CuZn2AlS4 (I-42m) by r2SCAN meta-GGA -> ρ 3.83 g/cm3, formation energy with respect to competing phases 1 meV per atom, E_coh 3.76 eV/atom
1T-TiTe2 (P-3m1) by r²SCAN+rVV10 -> ρ 6.14 g/cm3, formation energy with respect to competing phases -35 meV per atom, E_coh 4.14 eV/atom, electronic DOS g(EF) 0.42 per eV per atom [experiment: density = 6.34 g/cm³ (hexagonal), cohesive energy = 3.84 eV per atom (heats of formation)]
HfVGe (I4/mmm), nonmagnetic calculation by r2SCAN meta-GGA -> ρ 10.18 g/cm3, electronic DOS g(EF) 0.463 per eV per atom
Mg3V4(PO4)6 (P-1) by r²SCAN+U -> ρ 3.45 g/cm3, formation energy with respect to competing phases -5 meV per atom
TiNb6Mo3 (C2/m) by r2SCAN meta-GGA -> ρ 8.71 g/cm3, formation energy with respect to competing phases 29 meV per atom, E_coh 6.08 eV/atom, electronic DOS g(EF) 1.06 per eV per atom
ZrNb3C4 (Pm-3m) by r2SCAN meta-GGA -> ρ 7.45 g/cm3, formation energy with respect to competing phases 27 meV per atom, E_coh 7.65 eV/atom, electronic DOS g(EF) 0.33 per eV per atom
C15 LuIr2 by r2SCAN meta-GGA -> ρ 17.88 g/cm3, formation energy with respect to competing phases 21 meV per atom, E_coh 7.07 eV/atom, electronic DOS g(EF) 0.55 per eV per atom
MnIr3 (P63/mmc) by r2SCAN meta-GGA -> ρ 18.87 g/cm3, formation energy with respect to competing phases 53 meV per atom, E_coh 6.33 eV/atom, electronic DOS g(EF) 0.95 per eV per atom
Zr5As2Te4 (R-3m) by r²SCAN+rVV10 -> ρ 6.91 g/cm3, formation energy with respect to competing phases 12 meV per atom, E_coh 5.35 eV/atom, electronic DOS g(EF) 0.28 per eV per atom
Y2Bi2O (C2/m) by r²SCAN+rVV10 -> ρ 7.97 g/cm3, formation energy with respect to competing phases 94 meV per atom, E_coh 5.18 eV/atom, electronic DOS g(EF) 0.22 per eV per atom
sulvanite-type Cu3TaSe4 by r²SCAN+rVV10 -> ρ 6.45 g/cm3, E_coh 4.51 eV/atom
Rb2SnTe5 (I4/mcm) by r²SCAN+rVV10 -> ρ 5.28 g/cm3, formation energy with respect to competing phases -25 meV per atom, E_coh 2.87 eV/atom [experiment: Rb2SnTe5 (tetragonal): density = 5.31 g/cm³ (X-ray density)]